First-principles data

We ran r2SCAN meta-GGA on a Si-on-Zr substitution (Si_Zr) in monoclinic ZrO₂ (space group P2₁/c) (lowest-energy configuration for each charge state) (remark: not checked against measurements) and found that its charge-state transition level (0/1-) referenced to the VBM is 3.91 eV, its d(E_T − E_V)/dp, 0/-1 level is 13 meV/GPa and its pressure coefficient of E_C − ε(0/-1) is -12 meV/GPa.
When gaseous Fe(CO) (name: carbonyliron) is calculated with r2SCAN-D4//ωB97X-D3(BJ) (remark: the triplet is spin-contaminated, so the true gap may differ much; a ground state's spin is unsure; the neutral has a lower form), the electronic energy of the S = 1 state relative to the S = 2 state is 0.19 eV.
We ran DFT (PBEsol) on wurtzite GaN co-doped with Zn (16.7% of cation sites) and Si (16.7% of cation sites) ((0001)-oriented film at +2% biaxial strain, single Ga₃₂Zn₈Si₈N₄₈ special quasirandom structure) (remark: not checked against measurements) and found that its open-circuit LA velocity along c, v_L^D is 7.89 km/s.
When a freestanding (100)-oriented cubic fluorite CeO₂ (Fm-3m) film 5 cation layers thick (clean surface) is calculated with r2SCAN+rVV10 (remark: not checked against measurements), the surface stress component parallel to the 5.43 Å lattice vector (positive = tensile) is 1.32 N/m, the surface stress perpendicular to the 5.43 Å cell edge (tensile positive) is 1.32 N/m and the magnitude of the surface stress f_xy (x along the 5.43 Å cell edge) is 0.00 N/m.